## Ba9W7O27 (R-3m)
DFT-r2SCAN results
density ρ: 8.23 g/cc
formation energy ΔEcp relative to the most competing phases: 46 meV atom⁻¹
atomisation energy per atom: 6.31 eV per atom
electronic density of states at the Fermi level N(EF): 0.19 per eV per atom